Simulation summary

Cs5 F4 H1 in #12 by r²SCAN → average distance between F and its 6 nearest neighbours 3.018 Å